B1WC predicts that RuAgF6 in P-31c (at 10 GPa) has a calculated E_gap of 1.76 eV.
HSE06 hybrid DFT predicts that AgCuIn2 in P-6m2 has a calculated E_gap of 0.00 eV.
AM05 gives Nb2Fe3Ni in R-3m (spins 120° order) a calculated E_gap of 0.00 eV.
DFT (PBEsol) gives TaV2C2 in R-3m (under biaxial strain of +1.6% in the (11-20) plane) a calculated E_gap of 0.00 eV.
WC predicts that Ti3Pb in Cmcm has a calculated E_gap of 0.00 eV.
r2SCAN meta-GGA gives Sn3SeTe2 in C2/c (under biaxial strain of -1.6% in the (001) plane) a calculated E_gap of 0.00 eV.
mBEEF gives HgBi2 in P-3m1 a calculated E_gap of 0.00 eV.
HSE06 hybrid DFT predicts that Ruddlesden-Popper Ba4Zr3S10 in I4/mmm has a calculated E_gap of 1.19 eV.
r2SCANh predicts that SrPdSb2O6 in R3 has a calculated E_gap of 1.33 eV.
HLE17 predicts that SrZrO3 in Cmcm has a calculated E_gap of 3.93 eV.
HSE06 hybrid DFT gives Hf3NiO in Cmcm (in the unit cell of Hf3NiN) a calculated E_gap of 0.00 eV.
r2SCAN meta-GGA gives NaCuBi2O2Se2 in P-4m2 a calculated E_gap of 0.81 eV.
DFT-LDA predicts that Ta3Zr3VBi2 in P-62m has a calculated E_gap of 0.00 eV.
SOGGA11-X gives K3ClBr2 in P-3m1 a calculated E_gap of 7.01 eV.
SCAN0 predicts that Sc2Te3 in Fddd (strained +1.2% in shear between [100] and [001]) has a calculated E_gap of 1.50 eV.
AK13 gives C24H16N2 in P21/c a calculated E_gap of 2.02 eV.
MS2 predicts that Cs2TeCl2Br4 in I4/mmm has a calculated E_gap of 2.40 eV.
GW (G0W0 from r2SCAN) predicts that C6H8B2O4 in P-1 ((010) biaxial strain, ε∥ = +2.4%, ε⊥ = 0) has a calculated E_gap of 5.95 eV.
HISS+SOC gives BaZnPb6 in P4/mmm (in the unit cell of BaZnIn6) a calculated E_gap of 0.00 eV.
HSE12s gives WP4 in C2/c a calculated E_gap of 0.00 eV.
r2SCAN+D3(BJ) predicts that Bi3InS2Te4 in R3m has a calculated E_gap of 0.34 eV.
DFT (PBEsol) gives In3GaAs3P in P4/mmm (under biaxial strain of -1.2% in the (001) plane) a calculated E_gap of 0.00 eV.
r2SCAN+rVV10 predicts that Mg2HfZrRh2Ga2 in P-4m2 (P-4m2 order with 100% unlike pairs) has a calculated E_gap of 0.00 eV.
r2SCAN meta-GGA predicts that Ni2BiSbAs2 in P21 has a calculated E_gap of 0.00 eV.